Calculated properties

compound  symmetry  theory  result
LiCrW2O8  C2/c  r²SCAN+U  root-mean-square displacement of Li along one axis at 298 K 0.134 Å; root-mean-square displacement of Cr along one axis at 298 K 0.059 Å; root-mean-square displacement of W along one axis at 298 K 0.058 Å; root-mean-square displacement of O along one axis at 298 K 0.075 Å
monoclinic lanthanum oxyorthosilicate  -  r2SCAN  root-mean-square displacement of La along one axis at 298 K 0.075 Å; root-mean-square displacement of Si along one axis at 298 K 0.069 Å; root-mean-square displacement of O along one axis at 298 K 0.093 Å